DFT results

compound & space group & observed & method & bulk elastic modulus [GPa] \\
\hline
AlRhRuZr & P4/nmm, No. 129 & - & DFT (r2SCAN) & 202 \\
Mg2InSbTe2 & Pmn21 & - & r2SCAN+rVV10 & 40 \\
Rb₂Si₂O₅ & P4̄3m, No. 215 & - & DFT (r2SCAN) & 34 \\
Ba3Al2Sb4 & Fdd2 & - & DFT (r2SCAN) & 33 \\
MoW₅O₁₂ & P2₁2₁2₁, No. 19 & - & r2SCAN+U & 237 \\
Sc₂CaSe₃ & Immm, No. 71 & - & DFT (PBEsol) & 76 \\
Mo₃O₈F₂ & P1, No. 1 & - & DFT (r2SCAN) & 39 \\
Bi₄As₄O₁₁S & P1, No. 1 & - & r2SCAN+D4 & 31 \\
Tc₂Y & C2/c, No. 15 & - & DFT (r2SCAN) & 153 \\
ReWB₄ & Pmmn, No. 59 & - & DFT (r2SCAN) & 337 \\
AlOs₄Si₃ & Im3̄m, No. 229 & - & DFT (PBEsol) & 299 \\
K4Sr28Sn11Bi28 & P222 & - & r2SCAN+rVV10 & 27 \\
Zr₆HfBa₇O₂₁ & R3̄, No. 148 & - & DFT (r2SCAN) & 165 \\
ordered MnFe₂Ge₀.₂₅Si₀.₇₅ & R3̄m, No. 166 & - & DFT (r2SCAN) & 209 \\
HfC₂N₄ & Pnnm, No. 58 & - & r2SCAN+rVV10 & 19 \\
Nb2Zn5Al & P4/mmm & - & DFT (r2SCAN) & 136 \\
Re3CoOs & Cmcm & - & DFT (r2SCAN) & 352 \\
BiThSb & P4/nmm, No. 129 & - & r2SCAN+rVV10 & 75 \\
YbRu2Ir2Sb12 & C2/m & - & DFT (r2SCAN) & 106 \\
ZrScSb & I4/mmm, No. 139 & - & r2SCAN+rVV10 & 88 \\
Pt₃AgO₆ & Cmmm, No. 65 & - & DFT (r2SCAN) & 215 \\
RuLa₂CN₂ & Immm, No. 71 & - & r2SCAN+rVV10 & 155 \\
ordered Ga₀.₅Al₀.₅Sb & P4̄m2, No. 115 & - & DFT (r2SCAN) & 55 \\
ScTi2O4N & Cmcm & - & DFT (r2SCAN) & 192 \\
LiGeB6 & Cmce & - & DFT (r2SCAN) & 161 \\
Ga₅Ta₁₀GeC₂ & P1, No. 1 & - & DFT (r2SCAN) & 185 \\
Fe₃N & I4₁/amd, No. 141 & Fe3N (ε, P6322): bulk modulus = 172 GPa & DFT (r2SCAN) & 119 \\
Sr2LaO3 & I4/mmm & - & r2SCAN+rVV10 & 110 \\
SrTa3O8 & Cmmm & - & DFT (r2SCAN) & 204 \\
NbTi₂GeC & Cmcm, No. 63 & - & DFT (PBEsol) & 187 \\